Computed values

Q: What does PBE+D3(BJ) give for monoclinic S1 Se1 Sn1 (C2/m)?
A: The energy relative to the Cm order with 50% unlike pairs is -3.323 meV/atom.

Task: estimate the DFT (PBE) result for monoclinic Al2 In1 Sb3 (Cm).
Answer: energy relative to the Cm order with 50% unlike pairs 7.317 meV/atom

Task: estimate the PET-OMAD-S (machine-learned potential) result for InGa2N3 (P3m1).
Answer: energy relative to the Cm order with 50% unlike pairs 24.45 meV/atom

Q: What does PET-MAD-S 1.6 (machine-learned potential) give for monoclinic ordered Ga0.625Al0.375N (Cm) (ordering with Cm symmetry, 58% of pairs unlike)?
A: The energy relative to the Cm order with 50% unlike pairs is -1.768 meV/atom.

Q: What does PET-OMat-S (machine-learned potential) give for monoclinic ordered WS0.75Se1.25 (Cm) (ordering with Cm symmetry, 45% of pairs unlike)?
A: The energy relative to the Cm order with 50% unlike pairs is 0.000 meV/atom.

Task: estimate the PBEsol+U result for monoclinic Mg1 O3 Zn2 (Cm) (ordering with Cm symmetry, 39% of pairs unlike) (remark: doubtful: it includes the strain energy of another functional's geometry).
Answer: energy relative to the Cm order with 50% unlike pairs 1.722 meV/atom

Task: estimate the r2SCAN+D3(BJ) result for monoclinic ordered WS1.25Se0.75 (Cm) (ordering with Cm symmetry, 35% of pairs unlike).
Answer: energy relative to the Cm order with 50% unlike pairs 6.103 meV/atom

Task: estimate the revTPSS result for monoclinic ordered Sn0.1875Si0.3125Ge0.5 (Cm) (ordering with Cm symmetry, 54% of pairs unlike) (remark: doubtful: it includes the strain energy of another functional's geometry).
Answer: energy relative to the Cm order with 50% unlike pairs -3.126 meV/atom

Q: What does PET-MAD-S 1.6 (machine-learned potential) give for monoclinic Al2 Ga1 N3 (Cm) (ordering with Cm symmetry, 39% of pairs unlike)?
A: The energy relative to the Cm order with 50% unlike pairs is 2.000 meV/atom.

Task: estimate the PET-OMAD-S (machine-learned potential) result for monoclinic As1 In3 P2 (Cm) (ordering with Cm symmetry, 39% of pairs unlike).
Answer: energy relative to the Cm order with 50% unlike pairs 1.649 meV/atom

Q: What does optB88-vdW give for trigonal ordered Ga0.5Al0.5N (P3m1) (remark: doubtful: it includes the strain energy of another functional's geometry)?
A: The energy relative to the Cm order with 50% unlike pairs is 4.596 meV/atom.